Simulation summary

rutile SnO2 [P42/mnm], Co on Sn's site, charge +1, spin 1, about C2v symmetry, nucleus: Co with 6 O at 1.81 to 1.99 Å, part of the defect and with the most spin by HSE06 hybrid DFT (remark: transition-metal guests' couplings missed their lab check; the ground state is unsure; the orbital term is left out, and may be large) -> ⁵⁹Co Fermi contact coupling constant -72.8 MHz, ⁵⁹Co dipolar hyperfine term A<sub>dip</sub> (A<sub>∥</sub> = A<sub>iso</sub> + 2A_dip) -64.2 MHz